DFT results

Compound & Space group & System & Functional & Remark & Result \\
\hline
HfO2 & Pca21 & O-site vacancy (V_O), most stable configuration of each charge state & HSE06 & the supercell may bias an open shell's anisotropy; its two charges lie on unlike sites or axes; not checked against measurements & thermodynamic transition level ε(+1/0) relative to the valence band maximum at a hydrostatic volumetric strain of -1.5% 3.859 eV; thermodynamic transition level ε(+1/0) relative to the valence band maximum at a hydrostatic volumetric strain of +1.5% 3.906 eV; Fermi level above EV at which the stable charge state changes between +1 and 0, with -2% biaxial strain in the (001) plane 3.912 eV; Fermi level above EV at which the stable charge state changes between +1 and 0, at -1% strain under uniaxial stress along [100] 3.871 eV; Fermi level above EV at which the stable charge state changes between +1 and 0, at +1% strain under uniaxial stress along [100] 3.890 eV \\
wurtzite GaN & P63mc & Sb on Ga's site, in its lowest form at each charge & HSE06 & not checked against measurements & thermodynamic transition level ε(+2/+1) relative to the valence band maximum at a hydrostatic volumetric strain of -1.5% 2.582 eV; thermodynamic transition level ε(+2/+1) relative to the valence band maximum at a hydrostatic volumetric strain of +1.5% 2.483 eV; Fermi level above EV at which the stable charge state changes between +2 and +1, with -2% biaxial strain in the (001) plane 2.467 eV; Fermi level above EV at which the stable charge state changes between +2 and +1, with +2% biaxial strain in the (001) plane 2.354 eV; Fermi level above EV at which the stable charge state changes between +2 and +1, at -1% strain under uniaxial stress along [100] 2.487 eV; Fermi level above EV at which the stable charge state changes between +2 and +1, at +1% strain under uniaxial stress along [100] 2.486 eV \\
3C-CSi & F-43m & substitutional Cu on the Si site (Cu_Si), most stable configuration of each charge state & HSE06 & the spin is unsure; not checked against measurements & thermodynamic transition level ε(0/-1) relative to the valence band maximum at a hydrostatic volumetric strain of -1.5% 1.388 eV; thermodynamic transition level ε(0/-1) relative to the valence band maximum at a hydrostatic volumetric strain of +1.5% 1.367 eV; (0/-1) transition level above the valence band maximum under -2% biaxial (001) in-plane strain, for the lowest-energy orientation 1.168 eV; (0/-1) transition level above the valence band maximum under +2% biaxial (001) in-plane strain, for the lowest-energy orientation 1.136 eV; CTL (0/-1) from the valence band edge at -1% strain, [110] uniaxial loading, most favourable orientation 1.283 eV \\
Si & - & substitutional As impurity neighboring C at an interstitial site (As_Si–C_i), most stable configuration of each charge state & HSE06 & - & thermodynamic transition level ε(0/-1) relative to the valence band maximum at a hydrostatic volumetric strain of -1.5% 0.773 eV; thermodynamic transition level ε(0/-1) relative to the valence band maximum at a hydrostatic volumetric strain of +1.5% 0.809 eV; (0/-1) transition level above the valence band maximum under -2% biaxial (001) in-plane strain, for the lowest-energy orientation 0.603 eV; (0/-1) transition level above the valence band maximum under +2% biaxial (001) in-plane strain, for the lowest-energy orientation 0.632 eV; CTL (0/-1) from the valence band edge at -1% strain, [110] uniaxial loading, most favourable orientation 0.700 eV; CTL (0/-1) from the valence band edge at +1% strain, [110] uniaxial loading, most favourable orientation 0.754 eV \\
wurtzite AlN & P63mc & B on Al's site next to Li on Al's site, in its lowest form at each charge & HSE06 & not checked against measurements & thermodynamic transition level ε(0/-1) relative to the valence band maximum at a hydrostatic volumetric strain of -1.5% 1.157 eV; thermodynamic transition level ε(0/-1) relative to the valence band maximum at a hydrostatic volumetric strain of +1.5% 1.160 eV; Fermi level above EV at which the stable charge state changes between 0 and -1, with -2% biaxial strain in the (001) plane 1.272 eV; Fermi level above EV at which the stable charge state changes between 0 and -1, with +2% biaxial strain in the (001) plane 1.020 eV; CTL (0/-1) from the valence band edge at -1% strain, [100] uniaxial loading, most favourable orientation 1.189 eV; CTL (0/-1) from the valence band edge at +1% strain, [100] uniaxial loading, most favourable orientation 1.127 eV \\
alpha-Al2O3 & R-3c & substitutional C on the Al site neighboring interstitial O (C_Al–O_i), most stable configuration of each charge state & HSE06 & not checked against measurements & thermodynamic transition level ε(-1/-3) relative to the valence band maximum at a hydrostatic volumetric strain of -1.5% 5.539 eV; thermodynamic transition level ε(-1/-3) relative to the valence band maximum at a hydrostatic volumetric strain of +1.5% 5.349 eV; Fermi level above EV at which the stable charge state changes between -1 and -3, with -2% biaxial strain in the (001) plane 5.361 eV; Fermi level above EV at which the stable charge state changes between -1 and -3, with +2% biaxial strain in the (001) plane 5.245 eV; CTL (-1/-3) from the valence band edge at -1% strain, [100] uniaxial loading, most favourable orientation 5.427 eV; CTL (-1/-3) from the valence band edge at +1% strain, [100] uniaxial loading, most favourable orientation 5.409 eV \\
C & Fd-3m & interstitial N, in its lowest form at each charge & HSE06 & - & thermodynamic transition level ε(0/-1) relative to the valence band maximum at a hydrostatic volumetric strain of -1.5% 4.024 eV; thermodynamic transition level ε(0/-1) relative to the valence band maximum at a hydrostatic volumetric strain of +1.5% 4.009 eV; (0/-1) transition level above the valence band maximum under -2% biaxial (001) in-plane strain, for the lowest-energy orientation 3.777 eV; (0/-1) transition level above the valence band maximum under +2% biaxial (001) in-plane strain, for the lowest-energy orientation 3.702 eV; CTL (0/-1) from the valence band edge at -1% strain, [110] uniaxial loading, most favourable orientation 3.927 eV; CTL (0/-1) from the valence band edge at +1% strain, [110] uniaxial loading, most favourable orientation 3.936 eV \\